θ-Al2O3, fluorine substitutional on oxygen complexed with a fluorine substitutional on oxygen, most stable configuration of each charge state
functional: r2SCAN
remark: the supercell may bias an open shell's anisotropy; not checked against measurements
lowest principal elastic dipole moment at charge -1 and EF = Ev (positive sign: defect expands the lattice): 2.5 eV
elastic dipole tensor, middle principal component, q = -1, EF at VBM, positive if the defect expands the lattice: 9.8 eV
P1 in the -1 charge state for EF = Ev (elastic dipole principal values ordered P1 ≥ P2 ≥ P3, positive for dilatation of the crystal): 23.7 eV